crystal & system & theory & remark & result \\
\hline
amorphous InZnO_x (In/Zn = 1/3) & Zn atom (bonded to 4 O; to 5 O without the defect; 2.99 Å from the defect) at interstitial H (charge +1; as a hydroxyl; nearest metals Zn at 2.4 Å, In at 2.5 Å, Zn at 2.5 Å, In at 2.6 Å and Zn at 3.0 Å) & LAK on r²SCAN geometries & such values missed their lab check; a learned potential made the glass & nuclear quadrupole coupling constant C_Q of ⁶⁷Zn 23.5 MHz \\
amorphous InZnO_x (In/Zn = 1/2) & Zn atom (bonded to 4 O; 2.37 Å from the defect) at interstitial H (charge +1; as a hydroxyl; nearest metals Zn at 2.3 Å, Zn at 2.4 Å, Zn at 2.5 Å, In at 2.6 Å and Zn at 2.7 Å) & r²SCAN & such values missed their lab check; a learned potential made the glass; includes a lasting rearrangement of the glass & nuclear quadrupole coupling constant C_Q of ⁶⁷Zn -15.7 MHz; asymmetry parameter of the nuclear quadrupole interaction 0.56 \\